DFT results

Formula  Space group  Case  Method  Remark  Electron affinity χ [eV]  measured
tetragonal OZn(110) surface  I4cm, #108  4.5 Å slab  r2SCAN meta-GGA  -  4.21  OZn (P63mc): electron affinity = 4.2 eV (approximate)
hexagonal Mg3N2(10-10) surface  P63/mmc, #194  6.0 Å slab  DFT-LDA  -  3.11  -
monoclinic O4SnZr(010) surface  C2/c, #15  10.6 Å slab  DFT (PBEsol)  -  4.72  -
tetragonal F4Tl2Zn(100) surface  I4/mmm, #139  6.2 Å slab  DFT (PBEsol)  -  3.02  -
tetragonal ordered Sr0.8Ca0.2S(100) surface  I4/mmm, #139  6.3 Å slab  HISS  -  2.08  -
monoclinic ordered In2S1.5Se1.5(100) surface  C2, #5  19.6 Å slab  DFT (PBEsol)  -  5.47  -
Ba2N2F  C2/c  (010) surface, 8.2 Å film  HSE06 hybrid DFT  doubtful: this k-mesh is coarse for a metal  1.01  -
trigonal BaBi2O6(10-11) surface  P-31m, #162  11.1 Å slab  HSE06 hybrid DFT  -  5.15  -